Q: What does MS0 give for CdInGaGeN₄ (space group I4̄, #82) (-1% uniaxial strain parallel to [100])?
A: The effective mass of electrons is 0.09 m_0.

Task: estimate the HSE06 result for ZnSiO₃ (space group Ibam, #72) (-1% uniaxial strain parallel to [001]).
Answer: calculated minimum direct band gap 5.602 eV

Task: estimate the r2SCAN result for PbZnTe2 (space group P3m1) (on the lattice of HgZnTe2).
Answer: calculated minimum direct band gap 0.879 eV

Q: What does HSE06 give for NiFe₃O₆ (space group Cmmm, #65) (-1.5% uniaxial strain parallel to [001])?
A: The DOS within ~0.2 eV of EF is 0.091 states/eV per atom, the spin polarization P close to the Fermi level is -59.76 %, the maximum site-projected spin moment is 4.105 Bohr magnetons, the strain energy per atom is 2.264 meV per atom and the applied uniaxial stress (σ > 0 for tension) is -4.612 GPa.

Task: estimate the LDA result for LaCoAs (space group I41md).
Answer: formation enthalpy -0.93 eV/atom

Task: estimate the SevenNet-l3i5 (machine-learned potential) result for Ba2ZrBiO6 (space group P21/c) (remark: doubtful).
Answer: frequency of the lowest Γ-point optical mode (negative values denote imaginary frequencies) 50.22 cm^-1

Task: estimate the r2SCAN result for Sr₂GaSiAs (space group P2₁/m, #11).
Answer: average first-shell bond length around the As site 2.380 angstrom

Task: estimate the PBEsol result for Ra₂LaOsO₆ (space group Fm3̄m, #225).
Answer: reflectivity R(λ = 589 nm) 19.77 %, refractive index at 589 nm 2.600, extinction coefficient at 589 nm 0.047, refractive index at 193 nm 2.866 and extinction coefficient at 193 nm 1.538

Task: estimate the rev-vdW-DF2 result for AlB₂N₃ (space group C2/m, #12) (remark: doubtful).
Answer: hole eff. mass (directional harmonic avg.) 1.029 m_0

Q: What does PET-OMAD-S (machine-learned potential) give for Ba₄Ge (space group I4/m, #87)?
A: The frequency of the lowest Γ-point optical mode (negative values denote imaginary frequencies) is 39.23 cm^-1.

Q: What does r2SCAN give for PbTiP₂O₈ (space group C2/m, #12)?
A: The mean atomic volume is 13.1 Å³ per atom.

Q: What does SCAN+rVV10 give for Sr₂Cu₂Cr₂TeS₅ (space group Pm, #6) (at the lattice parameters of Ba₂Cu₂Cr₂TeS₅)?
A: The maximum site-projected spin moment is 3.106 Bohr magnetons.

Task: estimate the r2SCAN result for Cd₂Sn₂AsSb₃ (space group C2, #5) ((100) plane strained biaxially by -2.25%, remaining dimensions unchanged).
Answer: strain energy per atom 11.47 meV per atom and direction-averaged in-plane stress σip (positive for tension) -2.429 GPa

Q: What does HSE06 give for Rb₄Te₃Se (space group Pm, #6)?
A: The onset of the high-absorption region (α ≥ 10/μm) is 2.376 eV, the reflectivity R(λ = 589 nm) is 20.84 %, the refractive index at 589 nm is 2.680, the extinction coefficient at 589 nm is 0.021, the refractive index at 193 nm is 1.913 and the extinction coefficient at 193 nm is 1.427.

Q: What does WC give for RbNaMnH6 (space group F-43m)?
A: The calculated bandgap energy is 2.33 eV.

Q: What does rev-vdW-DF2 give for SiI₃At (space group Pmn2₁, #31)?
A: The hole eff. mass (directional harmonic avg.) is 0.965 m_0.

Task: estimate the AM05 result for Co2AuCuSn4 (space group P-3m1).
Answer: mean atomic volume 18.0 Å³ per atom

Task: estimate the r2SCAN result for ZnInAsSe (space group R3m) (+3% biaxial strain in the (0001) plane).
Answer: mean atomic volume 26.9 Å³ per atom

Q: What does r2SCAN give for Sc₄S₃ (space group Cmmm, #65) ((001) plane strained biaxially by -4.5%, remaining dimensions unchanged)?
A: The average nearest-neighbor distance is 2.461 angstrom, the shortest bond length from S to its first coordination sphere is 2.439 angstrom and the maximum distance from S to its first-shell neighbors is 2.524 angstrom.

Q: What does PBEsol+SOC give for Co₂Pt₇ (space group Fmmm, #69)?
A: The DOS within ~0.2 eV of EF is 1.106 states/eV per atom, the maximum site-projected spin moment is 1.967 Bohr magnetons and the maximum absolute m_orb over all atomic sites is 0.067 Bohr magnetons.

Q: What does SCAN give for MoAl₅ (space group R3̄c, #167) (remark: doubtful: it includes the strain energy of another functional's geometry)?
A: The total energy with respect to the P321 structure is 2.55 meV per atom.

Q: What does HSE06 give for Al₃N₂P (space group Cmc2₁, #36)?
A: The formation enthalpy is -1.13 eV/atom.

Task: estimate the HSE06 result for Pt₈Cu (space group I4/mmm, #139).
Answer: formation enthalpy -0.09 eV/atom

Q: What does PBEsol give for InBr (space group Cmcm, #63) (biaxial ε∥ = -4.5%, (010) plane)?
A: The frequency of the lowest Γ-point optical mode (negative values denote imaginary frequencies) is 26.95 cm^-1.

Task: estimate the PBEsol result for Ti₆O (space group P3̄1c, #163) (biaxial ε∥ = -2%, (0001) plane).
Answer: DOS within ~0.4 eV of EF 0.812 states/eV per atom, strain energy per atom 11.16 meV per atom and direction-averaged in-plane stress σip (positive for tension) -6.072 GPa

Task: estimate the PBEsol result for Sc₅In₂N₇ (space group C2/m, #12) (C2/m ordering, 38% unlike pairs).
Answer: formation enthalpy -1.42 eV/atom

Q: What does HSE06+BSE give for CS2 (space group Cmce) (+3% biaxial strain in the (010) plane)?
A: The binding energy of the lowest Q = 0 exciton is 3.023 eV and the E_opt (first bright exciton) is 3.455 eV.

Q: What does AM05 give for Hf₃ZrC₂ (space group R3̄m, #166)?
A: The calculated bandgap energy is 0.00 eV.

Q: What does LAK give for Ge2SeTe (space group Cm)?
A: The onset of the high-absorption region (α ≥ 10/μm) is 1.494 eV, the reflectivity R(λ = 589 nm) is 47.85 %, the refractive index at 589 nm is 5.075, the extinction coefficient at 589 nm is 1.421, the refractive index at 193 nm is 0.998 and the extinction coefficient at 193 nm is 2.249.

Task: estimate the rVV10 result for C₄H₁₀N₂O₄ (space group P2₁/c, #14).
Answer: calculated bandgap energy 2.78 eV

Q: What does PBEsol give for ScNbNi4Al2 (space group P-6m2)?
A: The mean atomic volume is 13.7 Å³ per atom.

Task: estimate the r2SCAN result for K₄InBrCl₄ (space group Cm, #8) (biaxial ε∥ = -1.2%, (001) plane) (remark: doubtful).
Answer: effective mass of electrons 0.63 m_0